First-principles data

When Ga2AlPSb2 (space group P3m1) (ε_biax = +2% in the (10-10) plane) is calculated with r²SCAN, the lattice parameter c is 10.51 Å, the crystal density is 4.541 g/cc, the mean nearest-neighbour (NN) spacing is 2.524 Å, the minimum distance from Ga to its nearest neighbors is 2.387 Å, the maximum distance from Ga to its first-shell neighbors is 2.699 Å and the lattice strain perpendicular to the (10-10) planes is -1.159 %.

When SrPdGa3 (space group I4mm) is calculated with HSE06 (remark: without LO-TO splitting), the highest optical phonon frequency at Γ is 188 cm^-1.